Crystal & Space group & System & Method & Result \\
\hline
tetragonal CoCuAl$_2$ & P4/mmm & under 5 GPa & PET-OMat-S (machine-learned potential) & volume 12.0 Å3/atom \\
tetragonal Ti$_2$TaAg$_3$ & P4/mmm & - & LDA & DOS within ~0.2 eV of E$_F$ 0.999 states/eV per atom \\